## protolytic elimination of CH3CHCH2 from Rh(CH2CHCH2)(CO)2 + PH3 to form Rh(PH2)(CO)2 in the gas phase
transition-state theory with Eckart tunneling on CCSD(T)//ωB97X-D3(BJ) results
remark: the same calculation in ωB97M-V missed its lab check on rates; its basis overbinds saddles with such heavy atoms, so the barrier is probably too low
common logarithm of the high-pressure limiting rate coefficient in cm³ molecule⁻¹ s⁻¹ at 100 °C: -24.9
common logarithm of the high-pressure limiting rate coefficient in cm³ molecule⁻¹ s⁻¹ at 200 °C: -22.5
common logarithm of the high-pressure limiting rate coefficient in cm³ molecule⁻¹ s⁻¹ at 300 °C: -21.0
common logarithm of the high-pressure limiting rate coefficient in cm³ molecule⁻¹ s⁻¹ at 400 °C: -19.8

## vapor-phase conversion of Ta(CH3)3Cl2 and CH3 into Ta(CH2)(CH3)2Cl2 and CH4 by an abstraction mechanism
transition-state theory with Eckart tunneling on PW6B95-D3(BJ)//ωB97X-D3(BJ) results
remark: not checked against measurements
common logarithm of the high-pressure limiting rate coefficient in cm³ molecule⁻¹ s⁻¹ at 100 °C: -15.8
common logarithm of the high-pressure limiting rate coefficient in cm³ molecule⁻¹ s⁻¹ at 200 °C: -15.2
common logarithm of the high-pressure limiting rate coefficient in cm³ molecule⁻¹ s⁻¹ at 300 °C: -14.7
common logarithm of the high-pressure limiting rate coefficient in cm³ molecule⁻¹ s⁻¹ at 400 °C: -14.3

## vapor-phase conversion of Mo(CH2CHCH2)4 and Si2H6 into MoH(CH2CHCH2)3 and CH2CHCH2SiH2SiH3 by exchange of ligands
transition-state theory with Eckart tunneling on r2SCAN-D4//ωB97X-D3(BJ) results
remark: not checked against measurements; part of the path wasn't followed, so the barrier may be higher
common logarithm of the high-pressure limiting rate coefficient in cm³ molecule⁻¹ s⁻¹ at 100 °C: -31.8
common logarithm of the high-pressure limiting rate coefficient in cm³ molecule⁻¹ s⁻¹ at 200 °C: -28.1
common logarithm of the high-pressure limiting rate coefficient in cm³ molecule⁻¹ s⁻¹ at 300 °C: -25.7
common logarithm of the high-pressure limiting rate coefficient in cm³ molecule⁻¹ s⁻¹ at 400 °C: -23.9

## the gas-phase oxidative addition Rh(EtCp)(CO) + CH3CH2I → Rh(C2H5)(EtCp)I(CO)
transition-state theory with Eckart tunneling on r2SCAN-D4//ωB97X-D3(BJ) results
remark: the same calculation in ωB97M-V missed its lab check on rates; overstated, as the saddle lies below the reactants; may be far slower at low pressure; backside and radical paths weren't searched
common logarithm of the high-pressure limiting rate coefficient in cm³ molecule⁻¹ s⁻¹ at 100 °C: -10.3
common logarithm of the high-pressure limiting rate coefficient in cm³ molecule⁻¹ s⁻¹ at 200 °C: -11.4
common logarithm of the high-pressure limiting rate coefficient in cm³ molecule⁻¹ s⁻¹ at 300 °C: -12.2
common logarithm of the high-pressure limiting rate coefficient in cm³ molecule⁻¹ s⁻¹ at 400 °C: -12.7

## protolytic elimination of HBr from BBr2Cl + HCl to form BBrCl2 in the gas phase
transition-state theory with Eckart tunneling on r2SCAN-D4//ωB97X-D3(BJ) results
remark: the same calculation in ωB97M-V missed its lab check on rates
common logarithm of the high-pressure limiting rate coefficient in cm³ molecule⁻¹ s⁻¹ at 100 °C: -22.5
common logarithm of the high-pressure limiting rate coefficient in cm³ molecule⁻¹ s⁻¹ at 200 °C: -20.5
common logarithm of the high-pressure limiting rate coefficient in cm³ molecule⁻¹ s⁻¹ at 300 °C: -19.1
common logarithm of the high-pressure limiting rate coefficient in cm³ molecule⁻¹ s⁻¹ at 400 °C: -18.1

## protolytic elimination of HF from RhCl3F3 + HCl to form RhCl4F2 in the gas phase
transition-state theory with Eckart tunneling on PW6B95-D3(BJ)//ωB97X-D3(BJ) results
remark: the same calculation in ωB97M-V missed its lab check on rates; a ground state's spin is unsure; a species has a lower, rearranged form; overstated, as the saddle lies below the reactants
common logarithm of the high-pressure limiting rate coefficient in cm³ molecule⁻¹ s⁻¹ at 100 °C: -10.4
common logarithm of the high-pressure limiting rate coefficient in cm³ molecule⁻¹ s⁻¹ at 200 °C: -10.9
common logarithm of the high-pressure limiting rate coefficient in cm³ molecule⁻¹ s⁻¹ at 300 °C: -11.2
common logarithm of the high-pressure limiting rate coefficient in cm³ molecule⁻¹ s⁻¹ at 400 °C: -11.3

## gas-phase protolysis MoH2(EtCp)2 + N2H4 → MoH2(NH2NH)(EtCp) + EtCpH, EtCpH: 1-ethylcyclopentadiene
transition-state theory with Eckart tunneling on PBE0-D3(BJ)//ωB97X-D3(BJ) results
remark: the same calculation in ωB97M-V missed its lab check on rates
common logarithm of the high-pressure limiting rate coefficient in cm³ molecule⁻¹ s⁻¹ at 100 °C: -36.6
common logarithm of the high-pressure limiting rate coefficient in cm³ molecule⁻¹ s⁻¹ at 200 °C: -32.1
common logarithm of the high-pressure limiting rate coefficient in cm³ molecule⁻¹ s⁻¹ at 300 °C: -29.1
common logarithm of the high-pressure limiting rate coefficient in cm³ molecule⁻¹ s⁻¹ at 400 °C: -27.0

## protolytic elimination of CH4 from SiClI2CH3 + HI to form SiClI3 in the gas phase
transition-state theory with Eckart tunneling on PW6B95-D3(BJ)//ωB97X-D3(BJ) results
remark: the same calculation in ωB97M-V missed its lab check on rates
common logarithm of the high-pressure limiting rate coefficient in cm³ molecule⁻¹ s⁻¹ at 100 °C: -42.5
common logarithm of the high-pressure limiting rate coefficient in cm³ molecule⁻¹ s⁻¹ at 200 °C: -36.5
common logarithm of the high-pressure limiting rate coefficient in cm³ molecule⁻¹ s⁻¹ at 300 °C: -32.6
common logarithm of the high-pressure limiting rate coefficient in cm³ molecule⁻¹ s⁻¹ at 400 °C: -29.9

## gas-phase addition reaction of VOCl3 with SiH2Cl2 giving V(SiH2ClO)Cl4
transition-state theory with Eckart tunneling on ωB97M-V//ωB97X-D3(BJ) results
remark: not checked against measurements; may be far slower at low pressure
common logarithm of the high-pressure limiting rate coefficient in cm³ molecule⁻¹ s⁻¹ at 100 °C: -32.8
common logarithm of the high-pressure limiting rate coefficient in cm³ molecule⁻¹ s⁻¹ at 200 °C: -29.1
common logarithm of the high-pressure limiting rate coefficient in cm³ molecule⁻¹ s⁻¹ at 300 °C: -26.6
common logarithm of the high-pressure limiting rate coefficient in cm³ molecule⁻¹ s⁻¹ at 400 °C: -24.8

## insertion SiH2I2(g) + SiHCl(g) → SiH2ClSiHI2(g)
transition-state theory with Eckart tunneling on PBE0-D3(BJ)//ωB97X-D3(BJ) results
remark: the same calculation in ωB97M-V missed its lab check on rates; may be far slower at low pressure
common logarithm of the high-pressure limiting rate coefficient in cm³ molecule⁻¹ s⁻¹ at 100 °C: -10.8
common logarithm of the high-pressure limiting rate coefficient in cm³ molecule⁻¹ s⁻¹ at 200 °C: -11.6
common logarithm of the high-pressure limiting rate coefficient in cm³ molecule⁻¹ s⁻¹ at 300 °C: -12.1
common logarithm of the high-pressure limiting rate coefficient in cm³ molecule⁻¹ s⁻¹ at 400 °C: -12.4

## gas-phase reaction between Hf(N(CH3)2)4 and Si2H6 that forms HfH(N(CH3)2)3 and CH3N(CH3)SiH2SiH3
transition-state theory with Eckart tunneling on ωB97M-V//ωB97X-D3(BJ) results
remark: not checked against measurements
common logarithm of the high-pressure limiting rate coefficient in cm³ molecule⁻¹ s⁻¹ at 100 °C: -18.9
common logarithm of the high-pressure limiting rate coefficient in cm³ molecule⁻¹ s⁻¹ at 200 °C: -18.3
common logarithm of the high-pressure limiting rate coefficient in cm³ molecule⁻¹ s⁻¹ at 300 °C: -17.8
common logarithm of the high-pressure limiting rate coefficient in cm³ molecule⁻¹ s⁻¹ at 400 °C: -17.4

## gas-phase abstraction Ru(EtCp)(dmpd) + F → Ru(cyclo[C(CHCH3)CHCHCHCH])(dmpd) + HF, dmpd: 2,4-dimethylpentadienyl
transition-state theory with Eckart tunneling on r2SCAN-D4//ωB97X-D3(BJ) results
remark: not checked against measurements; in ωB97M-V at 300 °C it's limited by collisions, so only an upper bound; overstated, as the saddle lies below the reactants
common logarithm of the high-pressure limiting rate coefficient in cm³ molecule⁻¹ s⁻¹ at 100 °C: -9.3
common logarithm of the high-pressure limiting rate coefficient in cm³ molecule⁻¹ s⁻¹ at 200 °C: -9.2
common logarithm of the high-pressure limiting rate coefficient in cm³ molecule⁻¹ s⁻¹ at 300 °C: -9.2
common logarithm of the high-pressure limiting rate coefficient in cm³ molecule⁻¹ s⁻¹ at 400 °C: -9.2

## vapor-phase conversion of ReF6 and BCl3 into ReClF5 and BCl2F by exchange of ligands
transition-state theory with Eckart tunneling on PBE0-D3(BJ)//ωB97X-D3(BJ) results
remark: not checked against measurements; strong spin-orbit coupling is left out
common logarithm of the high-pressure limiting rate coefficient in cm³ molecule⁻¹ s⁻¹ at 100 °C: -27.1
common logarithm of the high-pressure limiting rate coefficient in cm³ molecule⁻¹ s⁻¹ at 200 °C: -24.5
common logarithm of the high-pressure limiting rate coefficient in cm³ molecule⁻¹ s⁻¹ at 300 °C: -22.8
common logarithm of the high-pressure limiting rate coefficient in cm³ molecule⁻¹ s⁻¹ at 400 °C: -21.5

## vapor-phase protolysis WO2Cl2 + CH3CH(CH3)OH -> WO2(CH3CH(CH3)O)Cl + HCl
transition-state theory with Eckart tunneling on PW6B95-D3(BJ)//ωB97X-D3(BJ) results
remark: the same calculation in ωB97M-V missed its lab check on rates
common logarithm of the high-pressure limiting rate coefficient in cm³ molecule⁻¹ s⁻¹ at 100 °C: -17.5
common logarithm of the high-pressure limiting rate coefficient in cm³ molecule⁻¹ s⁻¹ at 200 °C: -17.1
common logarithm of the high-pressure limiting rate coefficient in cm³ molecule⁻¹ s⁻¹ at 300 °C: -16.9
common logarithm of the high-pressure limiting rate coefficient in cm³ molecule⁻¹ s⁻¹ at 400 °C: -16.6

## vapor-phase conversion of SiHCl(CH3)2 and BH3 into SiH2ClCH3 and BH2CH3 by exchange of ligands
transition-state theory with Eckart tunneling on ωB97M-V//ωB97X-D3(BJ) results
remark: not checked against measurements
common logarithm of the high-pressure limiting rate coefficient in cm³ molecule⁻¹ s⁻¹ at 100 °C: -22.0
common logarithm of the high-pressure limiting rate coefficient in cm³ molecule⁻¹ s⁻¹ at 200 °C: -20.4
common logarithm of the high-pressure limiting rate coefficient in cm³ molecule⁻¹ s⁻¹ at 300 °C: -19.3
common logarithm of the high-pressure limiting rate coefficient in cm³ molecule⁻¹ s⁻¹ at 400 °C: -18.5

## vapor-phase conversion of TiI4 and Ga(CH3)3 into Ti(CH3)I3 and Ga(CH3)2I by exchange of ligands
transition-state theory with Eckart tunneling on PBE0-D3(BJ)//ωB97X-D3(BJ) results
remark: not checked against measurements
common logarithm of the high-pressure limiting rate coefficient in cm³ molecule⁻¹ s⁻¹ at 100 °C: -17.0
common logarithm of the high-pressure limiting rate coefficient in cm³ molecule⁻¹ s⁻¹ at 200 °C: -16.5
common logarithm of the high-pressure limiting rate coefficient in cm³ molecule⁻¹ s⁻¹ at 300 °C: -16.2
common logarithm of the high-pressure limiting rate coefficient in cm³ molecule⁻¹ s⁻¹ at 400 °C: -15.9